{"formula": "non-crystalline Ga-Zn oxide of metal composition Ga:Zn = 1:2", "case": "O atom (bonded to 1 Ga and 3 Zn; to 1 Ga and 2 Zn without the defect; 3.41 Å from the defect) at interstitial H (charge -1; as H on metal; nearest metals Zn at 1.6 Å, Zn at 1.6 Å, Ga at 3.0 Å, Zn at 3.5 Å and Zn at 3.6 Å)", "xc": "LAK on r2SCAN geometries", "remark": "such values missed their lab check; a learned potential made the glass; usually not the lowest form at this charge; includes a lasting rearrangement of the glass", "C_Q (e²qQ/h) of ¹⁷O [MHz]": 5.01}
{"formula": "c-BN", "case": "Si–vacancy defect pair (SiB–VB), Cs-symmetric defect, net charge +1", "xc": "PBEsol at r2SCAN's lattice", "remark": "the ground state's spin is unsure", "mean Si–N distance (defect Si to 4 N neighbours) [Å]": 1.690}
{"formula": "bilayer of a-Al2O3 on top of a-InGaZn4O7", "case": "Zn atom (bonded to 3 O at 1.92 to 2.04 Å and 1 S at 2.26 Å; bonded to the added S; 1.6 Å into the amorphous InGaZn4O7 from the interface) at an O vacancy with added S (charge 0; 0.1 Å into the amorphous Al2O3 from the interface) in a stack", "xc": "r2SCAN ΔSCF on HSE06 geometries", "remark": "atoms' shifts narrowly missed their lab check; one small model of the interface; includes a wider rearrangement of the stack", "Zn 2p BE shift vs. the same atom without the defect [eV]": 0.04}
{"formula": "Bi3SbTe6", "sg": "R-3m", "case": "interstitial B, an ordered alloy", "xc": "HSE06 hybrid DFT", "distance between B and its nearest neighbor Sb in the +3 charge state [Å]": 2.27, "distance between B and its nearest neighbor Te in the +1 charge state [Å]": 2.31}
{"formula": "S substituting for one Si atom in the outermost atomic layer of Si-terminated ZrSi2(021)", "case": "c shortest, b longest axis (c < a < b)", "xc": "r2SCAN+rVV10 on rescaled rev-vdW-DF2 geometries", "remark": "the same calculation in rev-vdW-DF2 missed its lab check on pure metals", "S-for-Si substitutional energy with μ(S) = E(H2S, gas) − E(H2, gas) and μ(Si) = E(solid Si) per atom [eV]": -1.80, "segregation energy ΔE_seg referenced to a like site 5.6 Å beneath the surface (negative values favour this site) [eV]": -1.90}
{"formula": "SrF2(111)", "case": "top Sr atom (originally bonded to 7 F) carrying 2 py (py = pyridine), 1.29 nm² cell", "xc": "r2SCAN+rVV10", "remark": "a state may be metastable; crowded by its periodic images", "QTAIM charge of the Sr atom [e]": 1.73, "total Bader charge of the ligands [e]": 0.02, "outward displacement of the Sr atom [Å]": 0.23, "minimum bond length of the Sr atom to the surface [Å]": 2.49, "Nb(Sr–surface), remaining": 7}
{"formula": "N2H4* + F* → NH2NH* + HF* on Ir(100)", "xc": "harmonic transition-state theory on r2SCAN+rVV10//rev-vdW-DF2", "remark": "the same calculation in rev-vdW-DF2 missed its lab check on barriers; a lower minimum lies just before the saddle", "log10 k_fwd (s⁻¹ per site, unit coverages) at 200 °C": 10.5, "log10 k_fwd (s⁻¹ per site, unit coverages) at 300 °C": 11.2, "log10 k_fwd (s⁻¹ per site, unit coverages) at 400 °C": 11.8}
{"formula": "homogeneous gas reaction in which SiCl(CH3)3 and GeH4 swap ligands to yield SiH(CH3)3 and GeH3Cl", "xc": "ωB97M-V//ωB97X-D3(BJ)", "remark": "not checked against measurements", "ΔrH(298 K) [kJ mol⁻¹]": 50.4, "free enthalpy of reaction ΔrG at 100 °C and 1 bar [kJ mol⁻¹]": 44.5, "free enthalpy of reaction ΔrG at 200 °C and 1 bar [kJ mol⁻¹]": 43.0, "free enthalpy of reaction ΔrG at 300 °C and 1 bar [kJ mol⁻¹]": 41.5, "free enthalpy of reaction ΔrG at 400 °C and 1 bar [kJ mol⁻¹]": 40.0}
{"formula": "O vacancy near the o-HfO2(100)/a-Al2O3 interface", "case": "distance to interface 1 = 1.3 Å, in a-Al2O3, Al coordination number 3", "xc": "HSE06 hybrid DFT", "remark": "one site in one model", "integrated spin density in charge state +2 [μB]": 0.00, "shortest Al-Al distance across the vacancy in charge state +2 [Å]": 4.82}
{"formula": "the reaction Al(CH3)3* → Al(CH3)2* + CH3* on Ru(0001) precovered with 2.5 acac per nm²", "case": "1.59 nm² cell, acac: acetylacetonate", "xc": "rev-vdW-DF2", "remark": "the barrier may be too low, as DFT didn't follow the whole path; the saddle is mainly another motion than the bond's breaking", "Al–C distance in the transition state, breaking bond [Å]": 2.07, "rigid-slab imaginary frequency at the first-order saddle point, given as a positive number [1/cm]": 37, "q_ads(TS), net Bader charge [e]": 0.19, "E_ZPE(TS) − E_ZPE(IS) [eV]": -0.04}
{"formula": "the reaction Rh(CH2CHCHCH2)* + O* → Rh(CH2CHCHCH)* + OH* on Rh(100)", "xc": "harmonic transition-state theory on rev-vdW-DF2", "remark": "this method missed its lab check on barriers", "log10 k_fwd (s⁻¹ per site, unit coverages) at 200 °C": 0.6, "log10 k_fwd (s⁻¹ per site, unit coverages) at 300 °C": 2.7, "log10 k_fwd (s⁻¹ per site, unit coverages) at 400 °C": 4.1, "log10 of the reverse reaction rate per site in s⁻¹ at unit coverages and 300 °C": 1.8}
{"formula": "a single Al adatom at a B step (with a triangular microfacet) of Mg(0001)", "xc": "DFT (PBEsol)", "remark": "the adatom is metastable, as it's lower once it enters or rearranges the surface", "E(step foot) − E(terrace) [eV]": -0.962}
{"formula": "amorphous mixed oxide of indium, gallium and zinc in the atomic proportions 3:2:1", "case": "In atom (bonded to 5 O and 1 H; to 6 O without the defect; 2.02 Å from the defect) at an O vacancy holding one H (charge +1; as H on metal; the missing O was bonded to 1 In, 1 Ga and 1 Zn; nearest metals Ga at 1.8 Å, In at 2.1 Å, Zn at 2.3 Å, Ga at 3.1 Å and In at 3.7 Å)", "xc": "HSE06 on r2SCAN geometries", "remark": "such values missed their lab check, which had only other elements; a learned potential made the glass", "quadrupole coupling constant C_Q of ¹¹⁵In [MHz]": 198}
{"formula": "oxygen-vacancy–hydrogen complex near the interface of m-HfO2(001) grown on a-SiO2", "case": "in the amorphous SiO2, 2.0 Å away from interface 1", "xc": "HSE06 hybrid DFT", "remark": "one site in one model; includes a wider rearrangement of the stack; this method missed its lab check", "Et − EV (+1/-1, m-HfO2) [eV]": 5.01}
{"formula": "TiSi2", "sg": "Fddd, no. 70", "case": "Re hopping between interstitial positions, c > b > a", "xc": "r2SCAN meta-GGA", "remark": "not checked against measurements", "migration energy along [1-10] [eV]": 1.00, "migration barrier in all three dimensions [eV]": 1.08, "transition-state solution energy of Re, highest saddle, vs. elemental bulk Re [eV]": 3.75, "energy of the true interstitial relative to the lowest-energy configuration, in which it occupies a host site [eV]": 0.23, "migration barrier for purely interstitial diffusion, without occupying a host lattice site [eV]": 0.77}
{"formula": "monoclinic HfO2", "sg": "P21/c, no. 14", "case": "In–Si defect pair (InHf–SiHf), charge 0, spin 1/2, about C1 symmetry, nucleus: O with 1 Si at 1.73 Å and 1 Hf at 2.22 Å, with the most spin", "xc": "HSE06 hybrid DFT", "remark": "a lower, rearranged state exists", "oxygen-17 hyperfine interaction tensor eigenvalue closest to zero [MHz]": 14.0, "principal component of A(¹⁷O) with the second-largest magnitude [MHz]": 14.4, "¹⁷O principal hyperfine coupling constant (largest in magnitude) [MHz]": -236, "core contribution to the ¹⁷O Fermi contact term [MHz]": 71.3}
{"formula": "HfF4 (100)", "case": "ligand transfer F* + CCl4 → Cl* + CFCl3, which hands Cl to a top Hf atom (originally bonded to 6 F), simulation cell with a 1.52 nm² cross-section parallel to the surface", "xc": "transition-state theory on ωB97M-V//r2SCAN+rVV10", "remark": "r2SCAN+rVV10 missed its lab check on barriers; this method's largest rise lies between other states", "log10 of the rate of passing over the activation barrier in s⁻¹ per available site, gas reactant at 1 Torr, 150 °C": 1.2, "log10 of the rate of passing over the activation barrier in s⁻¹ per available site, gas reactant at 1 Torr, 250 °C": 1.2, "log10 of the rate of passing over the activation barrier in s⁻¹ per available site, gas reactant at 1 Torr, 350 °C": 1.3, "log10 of the kinetic constant in s⁻¹ for the adsorbed molecule passing over the barrier at 150 °C": 8.0, "log10 of the kinetic constant in s⁻¹ for the adsorbed molecule passing over the barrier at 250 °C": 8.9, "log10 of the kinetic constant in s⁻¹ for the adsorbed molecule passing over the barrier at 350 °C": 9.5}
{"formula": "bare Cu(111)", "case": "Zn atom (bonded to 2 C, and to 2 Cu of the surface) of intact adsorbed ZnEt2, coverage 0.67 per nm²", "xc": "PBEsol ΔSCF on r2SCAN+rVV10 geometries", "remark": "not checked against measurements; at best metastable, as a reacted form is lower", "work-function-corrected Zn 2p3/2 core-level shift relative to Zn bonded to 2 C in gaseous ZnEt2 (adsorbate-free surface Φ added) [eV]": -2.29}
{"formula": "amorphous Ga-Zn oxide (Ga:Zn = 1:5)", "case": "Zn atom (neighbours O at 1.89, 1.94 and 2.07 Å; H at 1.66 Å; nearest metal Zn at 2.73 Å; 1.66 Å from the defect) at an O vacancy holding one H (charge +1; as H on metal; the missing O was bonded to 4 Zn; nearest metals Zn at 1.9 Å, Zn at 2.0 Å, Zn at 2.0 Å, Zn at 2.4 Å and Zn at 3.1 Å)", "xc": "LAK on r2SCAN geometries", "remark": "such values missed their lab check; a learned potential made the glass", "⁶⁷Zn quadrupolar coupling constant C_Q [MHz]": 22.1, "quadrupole asymmetry parameter η": 0.82}
{"formula": "alpha-Al2O3", "sg": "R-3c", "case": "Ga on Al's site next to Y on Al's site, in its lowest form at each charge", "xc": "HSE06 hybrid DFT", "remark": "not checked against measurements", "min eig(Pij), elastic dipole tensor, q = -2, EF − E_VBM = 0 (positive for expansion) [eV]": 30.5, "elastic dipole tensor, middle principal component, q = -2, EF at VBM, positive if the defect expands the lattice [eV]": 58.3, "largest principal value of the elastic dipole tensor in charge state -2 with the Fermi level at the VBM (positive for lattice expansion) [eV]": 58.3}
{"formula": "non-crystalline In-Zn oxide of metal composition In:Zn = 1:2", "case": "O atom (bonded to 1 In and 3 Zn; 3.04 Å from the defect) at interstitial H (charge +1; as a hydroxyl; nearest metals Zn at 2.4 Å, Zn at 2.5 Å, Zn at 2.6 Å, In at 2.7 Å and Zn at 3.0 Å)", "xc": "r2SCAN meta-GGA", "remark": "not checked against measurements; a learned potential made the glass; without the cell's charged background, about 0.2 eV higher per unit of positive charge; with the core hole its sign may differ", "initial-state ΔBE(O 1s) vs. the O mean in the defect-free film [eV]": 0.41, "initial-state contribution to the O 1s binding energy shift, referenced to the same atom with no defect present [eV]": 0.21}
{"formula": "amorphous mixed oxide of indium, gallium and zinc in the atomic proportions 2:1:1", "case": "O atom (bonded to 3 In and 1 Zn at 1.99 to 2.31 Å), defect-free quenched configuration #8", "xc": "HSE06 on r2SCAN geometries", "remark": "such values missed their lab check; a learned potential made the glass", "C_Q (e²qQ/h) of ¹⁷O [MHz]": -3.28}
{"formula": "heavily doped InSb (F-43m) with 3.12% substitution of Sb by Sn ([Sn] = 4.5×10²⁰ cm⁻³)", "case": "periodic impurity array (q = 0), undoped r2SCAN+rVV10 latt. params., w/o SOC", "xc": "TASK on r2SCAN geometries", "remark": "the same calculation in HSE06 missed its lab check", "absorption-edge blueshift of the pristine host in the rigid-band approximation (RBA) at equivalent hole doping [eV]": 0.407, "optical mass m_opt of the pristine host in the rigid-band approximation (RBA) at equivalent hole doping [m_e]": 0.362, "bare plasma energy for the same number of holes in the rigid bands of the undoped host [eV]": 1.31}
{"formula": "bixbyite In2O3", "case": "Mo–H defect pair (Mo_In–H_i), 6-coordinate In site, mean In–O bond length 2.19 Å, spin-only moments 1 μB (charge +3) and 2 μB (charge +2)", "xc": "DD-r2SCAN + one-dimensional multiphonon theory with HSE06 coupling", "remark": "a lower electronic state was found; the pair isn't bound at some charges; from an extrapolated curve; such values missed their lab check badly, and real capture can be far faster", "direct multiphonon electron capture cross-section at 300 K, charge state +3 [cm²]": 1.1e-13}
{"formula": "OH–Si(111) with 100% coverage of the atop sites", "case": "C atom (in C2H6In; bonded to 3 H and In; one of 2 alike) of reacted InMe3 (split into C2H7InO (with OH from the slab, with no bond to the surface) and CH3 (on Si)), 0.87 nm⁻² coverage", "xc": "r2SCAN ΔSCF on r2SCAN+rVV10 geometries", "remark": "its lab check passed, but had no case like this; an idealized termination; other products may be lower", "C 1s core-level binding energy (CLBE, from the surface's pre-adsorption vacuum level, aligned to one measured peak) [eV]": 288.98}
{"formula": "the reaction SiHCH3* → SiCH3* + H* on Si/Ti-terminated Ti5Si3(0001)", "xc": "harmonic transition-state theory on optB88-vdW//rev-vdW-DF2", "remark": "the same calculation in rev-vdW-DF2 missed its lab check on barriers; the program warned about an electronic state; the barrier may be too low, as DFT didn't follow the whole path", "log10 of the forward rate constant in s⁻¹ at 200 °C": 10.4, "log10 of the forward rate constant in s⁻¹ at 300 °C": 11.1, "log10 of the forward rate constant in s⁻¹ at 400 °C": 11.6, "log10 of the reverse reaction rate per site in s⁻¹ at unit coverages and 300 °C": 4.0}
{"formula": "alpha-quartz SiO2", "sg": "P3221, no. 154", "case": "Cd replacing Si (CdSi), charge +1, spin 3/2, about C1 symmetry, nucleus: O with 1 Si at 1.67 Å and 1 Cd at 2.36 Å, 2.78 Å from the atom with the most spin, mean of 2 alike", "xc": "HSE06 hybrid DFT", "remark": "a lower, rearranged state exists", "p-projected spin magnetization within the atom's PAW sphere [electrons]": 0.699}
{"formula": "homogeneous gas reaction in which WOF4 and SiH(CH3)3 swap ligands to yield WH(O)F3 and SiF(CH3)3", "xc": "PW6B95-D3(BJ)//ωB97X-D3(BJ)", "remark": "not checked against measurements", "enthalpy of the singlet transition state relative to the separated reactants at 298 K [kJ mol⁻¹]": 49.5}
{"formula": "non-crystalline In-Ga oxide of metal composition In:Ga = 1:5", "case": "Ga atom (with a share of the trapped electrons; neighbours O at 1.85, 1.91 and 1.98 Å; nearest metal Ga at 2.44 Å; 4.99 Å from the defect) at interstitial H (charge -1; as a hydroxyl; nearest metals Ga at 2.6 Å, Ga at 2.6 Å, Ga at 2.7 Å, Ga at 2.8 Å and Ga at 3.0 Å)", "xc": "r2SCAN ΔSCF", "remark": "not checked against measurements; a learned potential made the glass; metals trap two of the electrons, and in HSE06 such forms are almost never as stable as charge +1; includes a lasting rearrangement of the glass; without the cell's charged background, about 0.2 eV higher per unit of positive charge", "Ga 2p BE shift vs. mean Ga BE of the defect-free film [eV]": -0.08}
{"formula": "a bilayer of BiTeBr (Te-Bi-Br from the bottom) in AbC AbC stacking", "case": "sites lettered from the bottom, anions in capitals", "xc": "HSE06 on r2SCAN+rVV10 geometries", "remark": "not checked against measurements", "calculated electronic band gap [eV]": 1.43}
{"formula": "gaseous Cu(nacnac)(CNMe)", "case": "name: (N,N'-dimethyl-2,4-pentanediiminato)(methyl isocyanide)copper", "xc": "G0W0@ωB97X-D3(BJ)//ωB97X-D3(BJ)", "remark": "not checked against measurements", "ionisation energy of occupied level 31, counted from the highest, degenerate levels grouped [eV]": 23.5, "ionisation energy of occupied level 32, counted from the highest, degenerate levels grouped [eV]": 25.2, "ionisation energy of occupied level 33, counted from the highest, degenerate levels grouped [eV]": 27.1, "ionisation energy of occupied level 34, counted from the highest, degenerate levels grouped [eV]": 30.1}
{"formula": "monoclinic ZrO2", "sg": "P21/c, no. 14", "case": "Cl–Nb defect pair (ClO–NbZr), charge -1, spin 1/2, on the O site with 3 Zr at a mean 2.09 Å, about C1 symmetry, nucleus: Zr with 7 O at 2.06 to 2.30 Å, 3.4 Å from the atom with the most spin", "xc": "r2SCAN on HSE06 geometries", "remark": "not checked against measurements; the sign means little, as η is near 1", "⁹¹Zr quadrupole coupling constant CQ [MHz]": -22.7}